transition-state theory on r2SCAN+rVV10 gives the reaction SiH4(g) → SiH3* + H* (dissociative adsorption) at the two atoms of one dimer (bare Si and bare Si) on clean Si(001)-(2×1) under −3.0% biaxial strain (2.22 nm² cell) (remark: this method missed its lab check on barriers) a log10 of the rate coefficient in s⁻¹ for crossing the barrier out of the adsorbed state at 800 °C of 10.6 and a log10 of the rate coefficient in s⁻¹ for crossing the barrier out of the adsorbed state at 1000 °C of 10.9.
transition-state theory on HSE06-D3(BJ)//r2SCAN+rVV10 predicts that the reaction BH3(g) → BH2* + H* (dissociative adsorption) at neighbouring atoms of two dimers in one row (bare Ge and bare Ge) on clean Si(001) 2×1 (2.36 nm² cell) (remark: r2SCAN+rVV10 missed its lab check on barriers; a higher saddle may lie on the way) has a log10 of the rate coefficient in s⁻¹ for crossing the barrier out of the adsorbed state at 400 °C of 5.6, a log10 of the rate coefficient in s⁻¹ for crossing the barrier out of the adsorbed state at 600 °C of 7.3, a log10 of the rate coefficient in s⁻¹ for crossing the barrier out of the adsorbed state at 800 °C of 8.5 and a log10 of the rate coefficient in s⁻¹ for crossing the barrier out of the adsorbed state at 1000 °C of 9.2.
transition-state theory on HSE06-D3(BJ)//r2SCAN+rVV10 with a ωB97M-V cluster correction predicts that the etch step (*O)3Si(CH3) + HF(g) + H2O(g) → (*O)2SiF(CH3) + *OH + H2O(g) (HF breaking the Si-O back bond, with H2O as the proton's relay) on amorphous SiO2 with 4.1 × 10¹⁴ Si-CH3 groups/cm² (at the Si that starts bonded to O at 1.62, O at 1.64, O at 1.67 and C at 1.85 Å, whose 1.62 Å bond breaks, 1.45 nm² cell) (remark: r2SCAN+rVV10 missed its lab check on barriers; may include the release of crowding strain; one patch of a glass that a learned potential made; one site of one small amorphous model) has a common logarithm of the rate coefficient in s⁻¹ for crossing the barrier from the adsorbed state at 25 °C of -5.2, a common logarithm of the rate coefficient in s⁻¹ for crossing the barrier from the adsorbed state at 250 °C of 1.6 and a common logarithm of the rate coefficient in s⁻¹ for crossing the barrier from the adsorbed state at 600 °C of 5.1.